Calculated properties

Q: What does PET-OMat-S (machine-learned potential) give for CoIr4Ru4 [I4/mmm] (remark: without LO-TO splitting)?
A: The highest-frequency Γ mode without LO–TO splitting is 231 cm⁻¹.

Q: What does OFR2 give for a neutral Sc vacancy (site 4 of 4) in Sc7AlN8 [Pmmm] (32-atom cell, from the pure elements) (remark: doubtful: it includes the strain energy of another functional's geometry)?
A: The formation energy is 9.28 eV.

Q: What does DFT-PBEsol give for a neutral interstitial C atom (C_i) in MgNi [P63/mmc] (36-atom cell)?
A: The density of electronic states g(E) within roughly 0.4 eV on either side of the Fermi level is 0.639 states/eV per atom.

Task: estimate the DFT-HSE06 result for TlIO4 (thallium periodate) [I41/a].
Answer: unit cell dimension a 6.012 angstrom, c lattice constant 13.03 angstrom, ρ 5.575 g/cm^3, average nearest-neighbor distance ⟨dNN⟩ 1.965 angstrom and shortest nearest-neighbor distance 1.768 angstrom

Q: What does DFT-PBEsol give for the (10-10) facet of BaGdO3 [R-3c] (5.3 Å film)?
A: The largest local spin magnetic moment μ_spin is 6.521 μB.

Task: estimate the PET-OMat-S (machine-learned potential) result for Hf replacing Sn (Hf_Sn) in Sr2SnO4 (strontium orthostannate) [Cmce] (1 in 4).
Answer: substitution energy E_sub -5.77 eV

Q: What does DFT-PBEsol give for Pt replacing Ni (Pt_Ni) in NiAl (nickel monoaluminide) [I41/amd] (1 in 18)?
A: The density of electronic states g(E) within roughly 0.4 eV on either side of the Fermi level is 0.275 states/eV per atom.

Task: estimate the r2SCAN+SOC result for C4Hf2NbW [C2/m].
Answer: computed VBM–CBM gap 0.00 eV

Task: estimate the OFR2 result for a neutral Rh vacancy defect (Vac_Rh) (site 1 of 3) in Mo3Rh5 [Amm2] (32-atom cell).
Answer: density of electronic states g(E) within roughly 0.4 eV on either side of the Fermi level 0.842 states/eV per atom

Q: What does DFT-PBEsol give for In3S6Sc [P21/m]?
A: The unit cell dimension a is 10.57 angstrom, the b lattice parameter is 3.768 angstrom and the c lattice constant is 10.98 angstrom.

Task: estimate the HSEsol result for the (11-20) surface of MgSnO3 [R3c] (5.3 Å film).
Answer: computed direct gap Eg,dir 2.959 eV

Q: What does DFT-PBEsol give for the (100) facet of Ag2CdGeS4 [I-42m] (5.6 Å film)?
A: The IP is 5.86 eV.

Task: estimate the DFT-PBEsol result for InSe4Sn3 [P4/mmm].
Answer: V/N 25.9 Å³/atom

Task: estimate the DFT-HSE06 result for AgH4K2Tl [Imm2].
Answer: average electron effective mass 0.47 m_e

Q: What does DD-RSH-CAM give for N replacing O (N_O) (3-fold site) in antarcticite (CaCl2H12O6) (1 in 12)?
A: The computed largest eigenvalue gap in the neighborhood of the Fermi level is 7.339 eV, the computed energy of the lowest unoccupied state relative to the highest occupied state is 7.339 eV and the net spin magnetisation per cell is 1 μB.

Q: What does BEEF-vdW give for FeCo4 [P-3m1]?
A: The density of electronic states g(E) within roughly 0.2 eV on either side of the Fermi level is 0.952 states/eV per atom, the near-EF spin polarization is -59.94 % and the largest local spin magnetic moment μ_spin is 2.356 μB.